* amorphous gallium zinc oxide with an atomic Ga:Zn ratio of 5:1, O atom (bonded to 2 Ga and 2 Zn; to 2 Ga and 1 Zn without the defect; 2.62 Å from the defect) at an O vacancy holding two H (charge 0; as two H on metals; the missing O was bonded to 3 Ga; nearest metals Ga at 1.7 Å, Ga at 1.9 Å, Ga at 2.1 Å, Zn at 2.9 Å and Ga at 3.0 Å): r2SCAN (remark: not checked against measurements; a learned potential made the glass; with the core hole its sign may differ) initial-state O 1s core-level shift (CLS) from the mean O binding energy in the defect-free film -0.72 eV, O 1s binding energy shift in the initial-state approximation, relative to the same atom without the defect -0.08 eV
* amorphous gallium zinc oxide with an atomic Ga:Zn ratio of 1:2, O atom (bonded to 2 Ga and 2 Zn; 3.90 Å from the defect) at an O vacancy holding one H (charge +1; as H on metal; the missing O was bonded to 1 Ga and 2 Zn; nearest metals Ga at 1.8 Å, Zn at 1.9 Å, Zn at 2.6 Å, Zn at 3.4 Å and Ga at 3.4 Å): r2SCAN (remark: not checked against measurements; a learned potential made the glass; without the cell's charged background, about 0.2 eV higher per unit of positive charge; with the core hole its sign may differ) initial-state O 1s core-level shift (CLS) from the mean O binding energy in the defect-free film 0.32 eV, O 1s binding energy shift in the initial-state approximation, relative to the same atom without the defect -0.02 eV
* amorphous form of Ga2O3, O atom (bonded to 3 Ga; 3.72 Å from the defect) at an O vacancy (charge 0; the missing O was bonded to 3 Ga; nearest metals Ga at 1.4 Å, Ga at 1.5 Å, Ga at 2.3 Å, Ga at 3.3 Å and Ga at 3.3 Å): r2SCAN (remark: not checked against measurements; a learned potential made the glass; with the core hole its sign may differ) initial-state O 1s core-level shift (CLS) from the mean O binding energy in the defect-free film -0.36 eV, O 1s binding energy shift in the initial-state approximation, relative to the same atom without the defect -0.62 eV
* amorphous InGaZnO4 with a low mass density of 5.53 g cm⁻³, O atom (bonded to 3 In; 3.17 Å from the defect) at an O vacancy with one H 2.7 Å away (charge -1; as H on metal; the missing O was bonded to 2 In and 1 Zn; the metals nearest to the vacant site are Zn at 1.7 Å, In at 1.7 Å, In at 2.3 Å, Zn at 3.2 Å and In at 3.3 Å): r2SCAN (remark: not checked against measurements; a learned potential made the glass; metals trap two of the electrons, and in HSE06 such forms are almost never as stable as charge +1; without the cell's charged background, about 0.2 eV higher per unit of positive charge; with the core hole its sign may differ) initial-state O 1s core-level shift (CLS) from the mean O binding energy in the defect-free film -0.82 eV, O 1s binding energy shift in the initial-state approximation, relative to the same atom without the defect -0.23 eV
* amorphous gallium zinc oxide with an atomic Ga:Zn ratio of 1:5, O atom (bonded to 1 Ga and 3 Zn; 3.37 Å from the defect) at interstitial H (charge +1; as a hydroxyl; nearest metals Zn at 2.4 Å, Zn at 2.5 Å, Zn at 2.6 Å, Zn at 2.8 Å and Zn at 2.8 Å): r2SCAN (remark: not checked against measurements; a learned potential made the glass; without the cell's charged background, about 0.2 eV higher per unit of positive charge; with the core hole its sign may differ) initial-state O 1s core-level shift (CLS) from the mean O binding energy in the defect-free film 0.48 eV, O 1s binding energy shift in the initial-state approximation, relative to the same atom without the defect 0.07 eV
* non-crystalline In–Ga–Zn oxide with [In]:[Ga]:[Zn] = 2:1:3, O atom (bonded to 1 In, 1 Ga and 2 Zn; 3.99 Å from the defect) at interstitial H (charge +1; as a hydroxyl; nearest metals In at 2.4 Å, Zn at 2.4 Å, Zn at 2.5 Å, Zn at 2.6 Å and Zn at 2.7 Å): r2SCAN (remark: not checked against measurements; a learned potential made the glass; without the cell's charged background, about 0.2 eV higher per unit of positive charge; with the core hole its sign may differ) initial-state O 1s core-level shift (CLS) from the mean O binding energy in the defect-free film 0.61 eV, O 1s binding energy shift in the initial-state approximation, relative to the same atom without the defect 0.17 eV
* non-crystalline In–Ga–Zn oxide with [In]:[Ga]:[Zn] = 1:2:1, O atom (bonded to 1 In, 2 Ga and 1 Zn; 3.21 Å from the defect) at interstitial H (charge -1; as a hydroxyl; nearest metals Ga at 2.4 Å, Zn at 2.6 Å, In at 3.0 Å, Ga at 3.1 Å and Ga at 3.5 Å): r2SCAN (remark: not checked against measurements; a learned potential made the glass; it may ionize in a larger cell; metals trap two of the electrons, and in HSE06 such forms are almost never as stable as charge +1; without the cell's charged background, about 0.2 eV higher per unit of positive charge; with the core hole its sign may differ) initial-state O 1s core-level shift (CLS) from the mean O binding energy in the defect-free film -0.57 eV, O 1s binding energy shift in the initial-state approximation, relative to the same atom without the defect -0.39 eV
* amorphous indium zinc oxide with an atomic In:Zn ratio of 5:1, O atom (bonded to 3 In and 1 Zn; 3.87 Å from the defect) at an O vacancy (charge +2; the missing O was bonded to 2 In and 1 Zn; nearest metals Zn at 2.1 Å, In at 2.5 Å, In at 2.5 Å, Zn at 2.6 Å and In at 3.4 Å): r2SCAN (remark: not checked against measurements; a learned potential made the glass; without the cell's charged background, about 0.2 eV higher per unit of positive charge; with the core hole its sign may differ) initial-state O 1s core-level shift (CLS) from the mean O binding energy in the defect-free film 0.16 eV, O 1s binding energy shift in the initial-state approximation, relative to the same atom without the defect -0.15 eV
* amorphous form of In2O3, O atom (bonded to 3 In; 3.62 Å from the defect) at interstitial H (charge +1; as a hydroxyl; nearest metals In at 2.5 Å, In at 2.6 Å, In at 2.6 Å, In at 3.0 Å and In at 3.4 Å): r2SCAN (remark: not checked against measurements; a learned potential made the glass; without the cell's charged background, about 0.2 eV higher per unit of positive charge; with the core hole its sign may differ) initial-state O 1s core-level shift (CLS) from the mean O binding energy in the defect-free film -0.53 eV, O 1s binding energy shift in the initial-state approximation, relative to the same atom without the defect 0.19 eV
* amorphous indium gallium oxide with an atomic In:Ga ratio of 2:1, O atom (bonded to 2 In and 1 Ga; 3.87 Å from the defect) at an O vacancy (charge 0; the missing O was bonded to 2 In and 1 Ga; nearest metals In at 1.9 Å, In at 2.1 Å, Ga at 2.2 Å, In at 3.6 Å and In at 3.6 Å): r2SCAN (remark: not checked against measurements; a learned potential made the glass; it may ionize in a larger cell; with the core hole its sign may differ) initial-state O 1s core-level shift (CLS) from the mean O binding energy in the defect-free film 0.36 eV, O 1s binding energy shift in the initial-state approximation, relative to the same atom without the defect 0.01 eV
* amorphous gallium zinc oxide with an atomic Ga:Zn ratio of 1:1, O atom (bonded to 2 Ga and 1 Zn; 3.16 Å from the defect) at an O vacancy (charge +2; the missing O was bonded to 2 Ga and 1 Zn; nearest metals Ga at 2.0 Å, Ga at 2.1 Å, Zn at 2.1 Å, Ga at 2.2 Å and Ga at 3.2 Å): r2SCAN (remark: not checked against measurements; a learned potential made the glass; includes a lasting rearrangement of the glass; without the cell's charged background, about 0.2 eV higher per unit of positive charge; with the core hole its sign may differ) initial-state O 1s core-level shift (CLS) from the mean O binding energy in the defect-free film 0.09 eV, O 1s binding energy shift in the initial-state approximation, relative to the same atom without the defect 0.32 eV
* non-crystalline In–Ga–Zn oxide with [In]:[Ga]:[Zn] = 5:1:3, O atom (bonded to 1 In, 1 Ga and 2 Zn; 2.59 Å from the defect) at an O vacancy with one H 3.8 Å away (charge -1; as H on metal; the missing O was bonded to 1 Ga and 2 Zn; the metals nearest to the vacant site are In at 1.6 Å, In at 1.8 Å, Zn at 1.9 Å, Zn at 3.5 Å and In at 3.6 Å): r2SCAN (remark: not checked against measurements; a learned potential made the glass; it may ionize in a larger cell; metals trap two of the electrons, and in HSE06 such forms are almost never as stable as charge +1; without the cell's charged background, about 0.2 eV higher per unit of positive charge; with the core hole its sign may differ) initial-state O 1s core-level shift (CLS) from the mean O binding energy in the defect-free film -0.14 eV, O 1s binding energy shift in the initial-state approximation, relative to the same atom without the defect -0.06 eV
* non-crystalline In–Ga–Zn oxide with [In]:[Ga]:[Zn] = 10:1:1, O atom (bonded to 3 In and 1 Zn; 2.88 Å from the defect) at an O vacancy (charge 0; the missing O was bonded to 3 In and 1 Ga; nearest metals Ga at 1.5 Å, In at 2.2 Å, In at 2.2 Å, In at 2.8 Å and In at 3.6 Å): r2SCAN (remark: not checked against measurements; a learned potential made the glass; the structure isn't a minimum in HSE06; includes a lasting rearrangement of the glass; with the core hole its sign may differ) initial-state O 1s core-level shift (CLS) from the mean O binding energy in the defect-free film 0.41 eV, O 1s binding energy shift in the initial-state approximation, relative to the same atom without the defect -0.05 eV
* amorphous In-Ga-Zn oxide (In:Ga:Zn = 1:4:1), O atom (bonded to 2 Ga and 1 Zn; 2.89 Å from the defect) at an O vacancy holding one H (charge +1; as H on metal; the missing O was bonded to 1 In, 2 Ga and 1 Zn; nearest metals Ga at 1.8 Å, Zn at 2.1 Å, Ga at 2.3 Å, In at 2.4 Å and Ga at 3.5 Å): r2SCAN (remark: not checked against measurements; a learned potential made the glass; without the cell's charged background, about 0.2 eV higher per unit of positive charge; with the core hole its sign may differ) initial-state O 1s core-level shift (CLS) from the mean O binding energy in the defect-free film -0.34 eV, O 1s binding energy shift in the initial-state approximation, relative to the same atom without the defect 0.06 eV
* non-crystalline In–Ga–Zn oxide with [In]:[Ga]:[Zn] = 2:1:1, O atom (bonded to 3 In and 1 Ga; 3.69 Å from the defect) at interstitial H (charge +1; as a hydroxyl; nearest metals Zn at 2.5 Å, In at 2.5 Å, Ga at 2.7 Å, In at 2.7 Å and In at 2.9 Å): r2SCAN (remark: not checked against measurements; a learned potential made the glass; includes a lasting rearrangement of the glass; without the cell's charged background, about 0.2 eV higher per unit of positive charge; with the core hole its sign may differ) initial-state O 1s core-level shift (CLS) from the mean O binding energy in the defect-free film 0.28 eV, O 1s binding energy shift in the initial-state approximation, relative to the same atom without the defect 0.08 eV
* non-crystalline In–Ga–Zn oxide with [In]:[Ga]:[Zn] = 3:2:1, O atom (bonded to 3 In and 1 Ga; 2.84 Å from the defect) at interstitial H (charge -1; as a hydroxyl; nearest metals Ga at 2.4 Å, In at 2.5 Å, In at 2.8 Å, In at 3.0 Å and In at 3.6 Å): r2SCAN (remark: not checked against measurements; a learned potential made the glass; it may ionize in a larger cell; metals trap two of the electrons, and in HSE06 such forms are almost never as stable as charge +1; without the cell's charged background, about 0.2 eV higher per unit of positive charge; with the core hole its sign may differ) initial-state O 1s core-level shift (CLS) from the mean O binding energy in the defect-free film -0.08 eV, O 1s binding energy shift in the initial-state approximation, relative to the same atom without the defect -0.12 eV